Li3PtO4 [P2/c]; r2SCAN; modulus of the Pt atomic spin moment with SO coupling: 0.21 μB
Sc4FePt [C2/c]; r2SCAN; modulus of the Sc atomic spin moment with SO coupling: 0.29 μB; modulus of the Fe atomic spin moment with SO coupling: 1.91 μB
Ra2NiNpO6 [Fm-3m]; r2SCAN+U; modulus of the Ni atomic spin moment with SO coupling: 1.68 μB; modulus of the Np atomic spin moment with SO coupling: 1.12 μB; total spin mag. moment incl. SO coupling: 2.94 μB per formula unit
Fe2(TeO3)3 [Pnma]; r2SCAN+U; modulus of the Fe atomic spin moment with SO coupling: 3.98 μB
KCaNpBr6 [P-31c]; r2SCAN+rVV10; modulus of the Np atomic spin moment with SO coupling: 3.63 μB
Pu2AsCl2 [P-3m1]; r2SCAN+rVV10; modulus of the Pu atomic spin moment with SO coupling: 4.85 μB; total spin mag. moment incl. SO coupling: 10.70 μB per formula unit
Tl4MnSc3Se8 [R-3m]; r2SCAN+rVV10; modulus of the Mn atomic spin moment with SO coupling: 4.18 μB; total spin mag. moment incl. SO coupling: 4.40 μB per formula unit
Tl2Ba2CaCu2O8 [I4/mmm]; r2SCAN+U; modulus of the Cu atomic spin moment with SO coupling: 0.55 μB
Cs3TlV2Cl9 [C2/m]; r2SCAN+U+rVV10; modulus of the V atomic spin moment with SO coupling: 2.11 μB
LiTlMnBr6 [P312]; r2SCAN+U+rVV10; modulus of the Mn atomic spin moment with SO coupling: 4.51 μB
Tl2MnGeBr6 [R-3]; r2SCAN+U+rVV10; modulus of the Mn atomic spin moment with SO coupling: 4.51 μB
Li3Y2NpSe6 [C2/m]; r2SCAN; modulus of the Np atomic spin moment with SO coupling: 3.58 μB; total spin mag. moment incl. SO coupling: 3.88 μB per formula unit
La6In2Sb [P-62m]; r2SCAN; modulus of the La atomic spin moment with SO coupling: 0.38 μB; total spin mag. moment incl. SO coupling: 5.03 μB per formula unit
Na2Ni2TeO6 [C2/m]; r2SCAN+U; modulus of the Ni atomic spin moment with SO coupling: 1.69 μB
PdUSe3 [Pnma]; r2SCAN; modulus of the U atomic spin moment with SO coupling: 1.88 μB; total spin mag. moment incl. SO coupling: 1.89 μB per formula unit
YbRuRhGe2 [I-4m2]; r2SCAN; modulus of the Yb atomic spin moment with SO coupling: 0.18 μB; total spin mag. moment incl. SO coupling: 0.19 μB per formula unit
Sr2PdAmO6 [P21/c]; r2SCAN; modulus of the Am atomic spin moment with SO coupling: 4.23 μB; total spin mag. moment incl. SO coupling: 4.83 μB per formula unit
SrIn2USe4 [P2/m]; r2SCAN+rVV10; modulus of the U atomic spin moment with SO coupling: 1.92 μB
Cm2O2(CO3) [Cmcm]; r2SCAN; size of the spin moment μS per curium atom with spin-orbit interaction included: 6.24 μB
Cr2TiTe6 [C2/m]; r2SCAN+rVV10; modulus of the Cr atomic spin moment with SO coupling: 2.97 μB; total spin mag. moment incl. SO coupling: 5.24 μB per formula unit
MnIn2PuO8 [Cmmm]; r2SCAN; modulus of the Mn atomic spin moment with SO coupling: 2.49 μB; modulus of the Pu atomic spin moment with SO coupling: 2.02 μB; total spin mag. moment incl. SO coupling: 4.90 μB per formula unit
VPd2Pt8 [C2/m]; r2SCAN; modulus of the V atomic spin moment with SO coupling: 0.47 μB; total spin mag. moment incl. SO coupling: 0.13 μB per formula unit
Tl3Sc2USe6 [C2/m]; r2SCAN+rVV10; modulus of the U atomic spin moment with SO coupling: 2.37 μB
Ra2FePaO6 [Fm-3m]; r2SCAN+U; modulus of the Fe atomic spin moment with SO coupling: 4.04 μB
Hg2Cr2TaSe6 [C2/m]; r2SCAN+rVV10; modulus of the Cr atomic spin moment with SO coupling: 2.81 μB; total spin mag. moment incl. SO coupling: 5.35 μB per formula unit
La6Ag5Sb [Immm]; r2SCAN; modulus of the La atomic spin moment with SO coupling: 0.14 μB; total spin mag. moment incl. SO coupling: 1.90 μB per formula unit
CoRh2Ir2 [Immm]; r2SCAN; modulus of the Co atomic spin moment with SO coupling: 1.90 μB; modulus of the Ir atomic spin moment with SO coupling: 0.16 μB
GaMoSbO6 [P42nm]; r2SCAN; modulus of the Mo atomic spin moment with SO coupling: 1.05 μB
CaLaPuO6 [P-31c]; r2SCAN; modulus of the Pu atomic spin moment with SO coupling: 1.07 μB
GdIrGe2 [Immm]; r2SCAN; modulus of the Gd atomic spin moment with SO coupling: 7.04 μB
Cs2PuO2(OH)2 [P-1]; r2SCAN; modulus of the Pu atomic spin moment with SO coupling: 3.38 μB; total spin mag. moment incl. SO coupling: 3.85 μB per formula unit
Ti2PdPt [P4/mmm]; r2SCAN; modulus of the Ti atomic spin moment with SO coupling: 0.61 μB